First-principles data

1. Si₂Cl₆/hydroxylated anatase TiO₂(001), terminal OH density 4.7 nm⁻², undissociated, 0.78 molecules/nm²: r2SCAN+rVV10 (remark: the real surface's reconstruction is left out) energy cost of deforming the surface to its adsorbed geometry 2.22 eV, ΔE_def of the adsorbate 2.75 eV, interaction energy of the deformed adsorbate and surface -5.96 eV, nonlocal correlation contribution to the adsorption energy (dispersion) -0.70 eV
2. polar orthorhombic (Pca21) Hf0.5Zr0.5O2 with Mg on 3.12% of the cation sites and compensating vacancies on 1.56% of the O sites, stress-free, one quasi-random Zr16Hf15MgO63 cell, single domain, axis 1 the long one and 3 along the polarization as counted from fluorite: GGA-PBEsol (remark: not checked against measurements) e33 -1.27 C/m², e31 -1.36 C/m², e32 -1.52 C/m², e15 -0.22 C/m², e24 0.71 C/m²
3. the fcc Ir(111) / MnP-type PtSi(010) junction, listed from the bottom up, matched at 15:3 surface cells, strained by up to 2.9%, each crystal's close-packed rows turned from the last one's by 4°: r²SCAN (remark: an idealized interface) vertical spacing between the top Ir plane and the bottom PtSi plane 2.21 Å, smallest Ir–Si spacing between the lower Ir and the upper PtSi 2.30 Å, smallest Ir–Pt spacing between the lower Ir and the upper PtSi 2.67 Å
4. 4H-silicon carbide, boron diffusing interstitially, path: the lowest for long-range travel within one plane, charge +1: r²SCAN (remark: not checked against measurements) migration barrier at a hydrostatic volumetric strain of -1.5% 1.169 eV, migration barrier at a hydrostatic volumetric strain of +1.5% 0.844 eV, diffusion barrier at -2% equibiaxial strain in the (001) plane 1.248 eV, diffusion barrier at +2% equibiaxial strain in the (001) plane 0.768 eV, minimum hopping barrier among orientations at ε = -1% under uniaxial stress σ ∥ [100] 1.022 eV, minimum hopping barrier among orientations at ε = +1% under uniaxial stress σ ∥ [100] 0.907 eV
5. gas-phase dissociative electron attachment e⁻ + SeHMe → SeMe⁻ + H: PBE0-D3(BJ)//ωB97X-D3(BJ) (remark: not checked against measurements) thermodynamic threshold (T = 0 K) 1.45 eV
6. amorphous InGaZnO4 (cooled at 3 K/ps), Zn atom (bonded to 4 O; 3.66 Å from the defect) at an O vacancy (charge +2; the missing O was bonded to 1 In and 2 Ga; nearest metals Ga at 2.4 Å, Zn at 2.7 Å, Ga at 2.7 Å, In at 2.8 Å and Zn at 2.8 Å): HSE06 on r2SCAN geometries (remark: such values missed their lab check; a learned potential made the glass) electric quadrupole interaction constant C_Q(⁶⁷Zn) 22.2 MHz
7. clean β-Ga₂O₃(010), ligand transfer O* + SiF4 → O-SiF3* + F*, which hands F to a top Ga atom (originally bonded to 3 O), 1.37 nm² slab cell: ωB97M-V//r2SCAN+rVV10 (remark: not checked against measurements; a higher saddle may lie on the way; the saddle covers only a later part of the step; the surface is metastable, as it has a lower form) E(TS) − E(adsorbed state) 0.16 eV, transition-state energy relative to the separated reactants -1.98 eV
8. Ta(cyclo[CCHCHCHCH])Cp adsorbed on Si-terminated TaSi2(10-12): optB88-vdW//rev-vdW-DF2 (remark: the same calculation in rev-vdW-DF2 missed its lab check) E_f [reference phases: Ta(s), CH₄(g), H₂(g)] 9.34 eV